First-principles data

Crystal, System, Functional, Remark, Result
clean Ir(111) single-crystal surface, "ordered monolayer of the thiol C18H38S (R-SH → RS* + ½ H2, R = octadecyl), 4.49 × 10¹⁴ molecules/cm², 2 per cell", rev-vdW-DF2, this kind of calculation missed its lab check; such changes were mostly too negative, change in work function on coating -2.12 eV
single gas-phase pair of neutral Zn and Nb atoms, "lowest-lying state found, central collision (b = 0), energy in the centre-of-mass frame", scalar-relativistic CCSD(T), not checked against measurements, distance of closest approach (at 1 eV) 2.101 Å; distance of closest approach (at 3 eV) 1.903 Å; distance of closest approach (at 30 eV) 1.349 Å; distance of closest approach (at 100 eV) 1.061 Å
clean TiN(100), "(cyclopentadienyl)tris(dimethylamido)hafnium adsorbed, lateral cell area: 1.16 nm²", transition-state theory on optB88-vdW//r2SCAN+rVV10, not checked against measurements; crowded by its periodic images, Arrhenius activation energy of molecular desorption (250 °C) 1.83 eV; log10 of the rate constant of molecular desorption in s⁻¹ (150 °C) 1.4; log10 of the rate constant of molecular desorption in s⁻¹ (250 °C) 5.5; log10 of the rate constant of molecular desorption in s⁻¹ (350 °C) 8.4; log10 of the rate constant of molecular desorption in s⁻¹ (450 °C) 10.4
uncovered (110) face of molybdenum, "C atom (in CO; bonded to O, and to 3 Mo of the surface; one of 2 alike) of the adsorbed product of the step W(CO)5* → W(CO)4* + CO* (earlier: W(CO)6 dissociates at its bond to CO), surface concentration Γ = 0.89 nm⁻²", RPBE ΔSCF on r2SCAN+rVV10 geometries, "its lab check passed, but had no case like this; the product may have lower forms", "core-level C 1s binding energy (from the Fermi level, calibrated to one measured line) 284.72 eV"